Simulation summary

Crystal  Symmetry  Case  Functional  Remark  Result  measured
Mn₃Ni₂O₈  #12  -  DFT-r2SCAN  -  total magnetic moment per atom 0.38 μB per atom  -
C₂CaFe  #38  -  DFT-r2SCAN  -  shear elastic modulus 73 GPa; Young's modulus (Y) 179 GPa  -
Cu5AlO4  R3m  -  DFT-r2SCAN  -  crystallographic density Dx 5.99 g/cm^3; energy relative to competing phases 93 meV/atom; crystal binding energy relative to isolated atoms 4.57 eV per atom; electronic DOS g(EF) 0.09 per eV per atom  -
Cr₆Ta₂Ti  #141  -  DFT-r2SCAN  -  V/N 13.5 Å³/atom  -
aluminium antimonide  -  -  r²SCAN+rVV10  -  crystallographic density Dx 4.23 g/cm^3; energy relative to competing phases -238 meV/atom; crystal binding energy relative to isolated atoms 3.51 eV per atom  density 4.18 g/cm³ (solid at its melting point), cohesive energy 3.6 eV per atom (enthalpy of atomisation)
CoGa₂Te₆V  #11  -  r²SCAN+rVV10  -  largest atom-resolved magnetic moment 2.35 μ_B; volume magnetization μ0M 0.00 T; abs(P(EF)) 0.00 %; energy advantage of parallel spin alignment over the best alternative arrangement -27 meV per magnetic atom  -
hcp Co  P63/mmc  (10-11) surface  DFT-r2SCAN  -  surface energy σ 2.46 J m⁻²  Co (β (HCP), P63/mmc): mean surface energy 2.1 J/m²
Fe3RhSi4  R3  (3-1-21) surface  DFT-r2SCAN  -  surface energy σ 1.95 J m⁻²  -
Ba₃BiO₆  #14  -  DFT-r2SCAN  the magnetic order is undecided  total magnetic moment per atom 0.10 μB per atom  -
Mn₂Sn  #194  -  DFT-r2SCAN  -  total magnetic moment per atom 0.00 μB per atom  saturation moment per atom 0.9 μB
CoCuGa₃  #156  -  derived from VASP (r²SCAN) and from the RPA on formation and cohesion (on r²SCAN's orbitals)  -  ΔEf(RPA) − ΔEf(DFT) -0.04 eV per atom  -
HMnTi  #51  (111) face  DFT-r2SCAN  -  workfunction 4.13 eV  -
La2WO5  C2/m  -  DFT-r2SCAN  -  calculated Eg^dir 0.55 eV  -
C₂ThV  #194  -  DFT-r2SCAN  -  shear elastic modulus 131 GPa; Young's modulus (Y) 323 GPa  -
BCo₂Pt  #63  -  DFT-r2SCAN  -  crystallographic density Dx 12.76 g/cm^3; energy relative to competing phases 99 meV/atom; crystal binding energy relative to isolated atoms 5.45 eV per atom; electronic DOS g(EF) 0.66 per eV per atom  -
Al₂FePd  #221  -  DFT-r2SCAN  -  V/N 13.0 Å³/atom  -